DFT results

transition-state theory on r²SCAN+rVV10 gives the reaction O-H* + MoCp2H2 → O-MoH(C5H5)2* + H2 (MoCp2H2 = bis(cyclopentadienyl)dihydridomolybdenum) at a full inhibitor layer of (dimethylamino)trimethylsilane (bound by SiMe3(NMe2) + H* → SiC3H9* + C2H7N; 2.8 per nm²) on amorphous SiO2 surface bearing 4.1 OH groups per nm² (1.45 nm² periodic slab, gas held at 10 Pa) (remark: not checked against measurements; from a constrained structure, not a true saddle; one patch of a glass that a learned potential made; the slab has a lower form; with estimated vibrations) a log10 of the net rate per site in s⁻¹, ignoring competing reactions (150 °C) of -37.0, a log10 of the net rate per site in s⁻¹, ignoring competing reactions (250 °C) of -30.0 and a log10 of the net rate per site in s⁻¹, ignoring competing reactions (350 °C) of -25.2.
transition-state theory on r²SCAN+rVV10 predicts that the reaction O-H* + AlMe2(OiPr) → O-AlMe2* + iPrOH (AlMe2(OiPr) = isopropoxodimethylaluminium) at a full inhibitor layer of acetylacetone (enol) (bound by Hacac + OH* → C5H7O2* + H2O; 3.6 per nm²), less one molecule per cell, on amorphous Al2O3 surface bearing 7.2 OH groups per nm² (1.11 nm² periodic slab, gas held at 10 Pa) (remark: not checked against measurements; from a constrained structure, not a true saddle; one patch of a glass that a learned potential made; the slab has a lower form; with estimated vibrations) has a log10 of the net rate per site in s⁻¹, ignoring competing reactions (150 °C) of 4.4, a log10 of the net rate per site in s⁻¹, ignoring competing reactions (250 °C) of 4.3 and a log10 of the net rate per site in s⁻¹, ignoring competing reactions (350 °C) of 4.1.
transition-state theory on r²SCAN+rVV10 predicts that the reaction O-H* + Ru(PhEt)(Et-chd) → O-Ru(Et-chd)(PhEt·H)* (Ru(PhEt)(Et-chd) = (1-ethyl-1,4-cyclohexadiene)(ethylbenzene)ruthenium) on amorphous TiO2 surface bearing 4.1 OH groups per nm² (1.46 nm² periodic slab, gas held at 10 Pa) (remark: this method missed its lab check on sticking probabilities; a higher saddle may lie on the way; a lower path may exist; crowded by its periodic images; one patch of a glass that a learned potential made; the product can fall back, so it assumes a further step that takes 1 s; the saddle covers only part of the step; with estimated vibrations) has a log10 of the net rate per site in s⁻¹, ignoring competing reactions (150 °C) of -5.1, a log10 of the net rate per site in s⁻¹, ignoring competing reactions (250 °C) of -6.2, a log10 of the net rate per site in s⁻¹, ignoring competing reactions (350 °C) of -7.8 and a log10 of the net rate per site in s⁻¹, ignoring competing reactions (450 °C) of -8.9.
transition-state theory on HSE06-D3(BJ)//r²SCAN+rVV10 predicts that the reaction N-H* + Ru(C6H6)(chd) → N-Ru(C6H6)(chd·H)* (Ru(C6H6)(chd) = (benzene)(1,3-cyclohexadiene)ruthenium) at a full inhibitor layer of acetylacetone (enol) (bound by Hacac + NH2* → C5H7O2* + NH3; 3.4 per nm²) on a-Si3N4 with 4.3 NH2/nm² and 4.3 NH/nm² (1.16 nm² periodic slab, gas held at 10 Pa) (remark: not checked against measurements; from a constrained structure, not a true saddle; its edge-sharing tetrahedra may be unusually reactive; one patch of a glass that a learned potential made; the final products' energy is unknown; the slab has a lower form; with estimated vibrations) has a log10 of the net rate per site in s⁻¹, ignoring competing reactions (150 °C) of -69.5, a log10 of the net rate per site in s⁻¹, ignoring competing reactions (250 °C) of -56.4 and a log10 of the net rate per site in s⁻¹, ignoring competing reactions (350 °C) of -47.4.
transition-state theory on optB88-vdW//r²SCAN+rVV10 predicts that the reaction O-H* + MoCl5 → O-MoCl4* + HCl at a full inhibitor layer of aniline (bound by aniline + OH* → C6H6N* + H2O; 2.3 per nm²) on hydroxylated m-ZrO2(-111), bridging OH coverage 4.5 nm⁻² (1.33 nm² periodic slab, gas held at 10 Pa) (remark: not checked against measurements; from a constrained structure, not a true saddle; the separated products may be too high; with estimated vibrations) has a log10 of the net rate per site in s⁻¹, ignoring competing reactions (250 °C) of 0.3, a log10 of the net rate per site in s⁻¹, ignoring competing reactions (400 °C) of 2.8 and a log10 of the net rate per site in s⁻¹, ignoring competing reactions (550 °C) of 2.5.
transition-state theory on r²SCAN+rVV10 gives the reaction MoCl5 → MoCl4* + Cl* at a full inhibitor layer of 1,2,4-triazole (bound by triazole → C2H2N3* + ½ H2; 5.6 per nm²) on bare (100) face of TiN (1.78 nm² periodic slab, gas held at 10 Pa) (remark: not checked against measurements; its electronic state is in doubt; the product can fall back, so it assumes a further step that takes 1 s; with estimated vibrations) a log10 of the net rate per site in s⁻¹, ignoring competing reactions (250 °C) of -6.6, a log10 of the net rate per site in s⁻¹, ignoring competing reactions (400 °C) of -5.8 and a log10 of the net rate per site in s⁻¹, ignoring competing reactions (550 °C) of -7.0.
transition-state theory on r²SCAN+rVV10 predicts that the reaction MoCl5 → MoCl4* + Cl* at a full inhibitor layer of pyridine (bound by pyridine → C5H4N* + ½ H2; 4.7 per nm²) on clean (110) surface of tungsten (1.48 nm² periodic slab, gas held at 10 Pa) (remark: not checked against measurements; each molecule is taken to wait as the bound ion; from a constrained structure, not a true saddle; the adsorbed precursor is ionized, so this holds only at about one per cell; the inhibitors move aside, over an unknown barrier; the product can fall back, so it assumes a further step that takes 1 s; the top may be a constrained point on the way into the layer; with estimated vibrations) has a log10 of the net rate per site in s⁻¹, ignoring competing reactions (250 °C) of -4.7, a log10 of the net rate per site in s⁻¹, ignoring competing reactions (400 °C) of -3.9 and a log10 of the net rate per site in s⁻¹, ignoring competing reactions (550 °C) of -3.5.
transition-state theory on r²SCAN+rVV10 gives the reaction RuO4 → RuO3* + O* at a full inhibitor layer of ethanethiol (bound by EtSH → C2H5S* + ½ H2; 6.3 per nm²), less one molecule per cell, on clean (0001) surface of ruthenium (1.57 nm² periodic slab, gas held at 10 Pa) (remark: not checked against measurements; an unconfirmed saddle; the inhibitors move aside, over an unknown barrier; with estimated vibrations) a log10 of the net rate per site in s⁻¹, ignoring competing reactions (150 °C) of 4.3, a log10 of the net rate per site in s⁻¹, ignoring competing reactions (250 °C) of 4.3 and a log10 of the net rate per site in s⁻¹, ignoring competing reactions (350 °C) of 4.2.
transition-state theory on rev-vdW-DF2//r²SCAN+rVV10 gives the reaction NH2* + Hacac → acac* + NH3 (Hacac = acetylacetone (enol)) on AlN(0001) with a mixed 3:1 NH2:NH3 termination, one group on every top Al atom (1.00 nm² periodic slab, gas held at 10 Pa) (remark: this method missed its lab check on sticking probabilities; an upper limit; from a constrained structure, not a true saddle; the polar slab has an unscreened field; with estimated vibrations) a log10 of the net rate per site in s⁻¹, ignoring competing reactions (150 °C) of -41.0, a log10 of the net rate per site in s⁻¹, ignoring competing reactions (250 °C) of -33.2, a log10 of the net rate per site in s⁻¹, ignoring competing reactions (350 °C) of -27.8 and a log10 of the net rate per site in s⁻¹, ignoring competing reactions (450 °C) of -23.9.
transition-state theory on r²SCAN+rVV10 gives the reaction Ru(EtCp)2 → C14H17Ru* + H* (by C-H scission; Ru(EtCp)2 = bis(ethylcyclopentadienyl)ruthenium) at a full inhibitor layer of pyridine (bound by pyridine → C5H4N* + ½ H2; 4.6 per nm²) on clean (110) surface of molybdenum (1.54 nm² periodic slab, gas held at 10 Pa) (remark: not checked against measurements; assumes that the H is carried off; the inhibitors move aside, over an unknown barrier; with estimated vibrations) a log10 of the net rate per site in s⁻¹, ignoring competing reactions (150 °C) of -13.1, a log10 of the net rate per site in s⁻¹, ignoring competing reactions (250 °C) of -10.9 and a log10 of the net rate per site in s⁻¹, ignoring competing reactions (350 °C) of -9.4.
transition-state theory on optB88-vdW//r²SCAN+rVV10 predicts that the reaction [CH3O3S]* + Hf(NMe2)4 → NMe2* + [CH3O3S]Hf(NMe2)3* (Hf(NMe2)4 = tetrakis(dimethylamido)hafnium) at a full inhibitor layer of methanesulfonic acid (bound by MeSO3H + OH* → CH3SO3* + H2O; 4.2 per nm²) on amorphous HfO2 with 6.7 OH per nm² (1.19 nm² cell, gas at 10 Pa) (remark: not checked against measurements; from a constrained structure, not a true saddle; in the adsorbed product the ligand only bridges to the surface; one patch of a glass that a learned potential made; the constraint may raise the top; the product can fall back, so it assumes a further step that takes 1 s; with estimated vibrations) has a log10 of the net rate per site in s⁻¹, ignoring competing reactions (150 °C) of -29.6, a log10 of the net rate per site in s⁻¹, ignoring competing reactions (250 °C) of -27.9 and a log10 of the net rate per site in s⁻¹, ignoring competing reactions (350 °C) of -26.8.
transition-state theory on rev-vdW-DF2//r²SCAN+rVV10 predicts that the reaction PhCOOH → C7H5O2* + H* (by C-H scission; PhCOOH = benzoic acid) on clean (111) surface of copper (0.88 nm² periodic slab, gas held at 10 Pa) (remark: this method missed its lab check on sticking probabilities; assumes that the H is carried off; with estimated vibrations) has a log10 of the net rate per site in s⁻¹, ignoring competing reactions (150 °C) of -10.5, a log10 of the net rate per site in s⁻¹, ignoring competing reactions (250 °C) of -8.6, a log10 of the net rate per site in s⁻¹, ignoring competing reactions (350 °C) of -7.2 and a log10 of the net rate per site in s⁻¹, ignoring competing reactions (450 °C) of -6.2.
transition-state theory on ωB97M-V//r²SCAN+rVV10 predicts that the reaction N-H* + PH2(tBu) → N-PH(tBu)* + H2 (PH2(tBu) = (tert-butyl)phosphine) on amorphous Si2N2O with 1.7 NH2, 3.4 OH and 3.4 NH per nm² (1.18 nm² cell, gas at 10 Pa) (remark: r2SCAN+rVV10 missed its lab check on sticking probabilities; its edge-sharing tetrahedra may be unusually reactive; one patch of a glass that a learned potential made; the slab has a lower form; with estimated vibrations) has a log10 of the net rate per site in s⁻¹, ignoring competing reactions (150 °C) of -23.7, a log10 of the net rate per site in s⁻¹, ignoring competing reactions (250 °C) of -19.3, a log10 of the net rate per site in s⁻¹, ignoring competing reactions (350 °C) of -16.3 and a log10 of the net rate per site in s⁻¹, ignoring competing reactions (450 °C) of -14.1.
transition-state theory on ωB97M-V//r²SCAN+rVV10 gives the reaction HfCl4 → HfCl4 (which only trades Cl with the surface, and is left with no bond to it) on Si(100)-(2×1):Cl with one Cl per dimer atom (1.18 nm² periodic slab, gas held at 10 Pa) (remark: r2SCAN+rVV10 missed its lab check on sticking probabilities; a product has no bond to the surface, and might desorb; the product can fall back, so it assumes a further step that takes 1 s) a log10 of the net rate per site in s⁻¹, ignoring competing reactions (150 °C) of -8.9, a log10 of the net rate per site in s⁻¹, ignoring competing reactions (250 °C) of -9.5, a log10 of the net rate per site in s⁻¹, ignoring competing reactions (350 °C) of -9.9 and a log10 of the net rate per site in s⁻¹, ignoring competing reactions (450 °C) of -10.2.
transition-state theory on optB88-vdW//r²SCAN+rVV10 gives the reaction MoF6 → MoF5* + F* (with one of the surface's OH pulled off it and onto the Mo, so that the unit has no bond to the surface) on amorphous MoO3 with 4.1 × 10¹⁴ OH/cm² (model of Mo native oxide) (1.46 nm² periodic slab, gas held at 10 Pa) (remark: r2SCAN+rVV10 missed its lab check on sticking probabilities; a product has no bond to the surface, and might desorb; from a constrained structure, not a true saddle; one patch of a glass that a learned potential made; the product can fall back, so it assumes a further step that takes 1 s; with estimated vibrations) a log10 of the net rate per site in s⁻¹, ignoring competing reactions (150 °C) of -5.0, a log10 of the net rate per site in s⁻¹, ignoring competing reactions (250 °C) of -6.4, a log10 of the net rate per site in s⁻¹, ignoring competing reactions (350 °C) of -7.4 and a log10 of the net rate per site in s⁻¹, ignoring competing reactions (450 °C) of -8.1.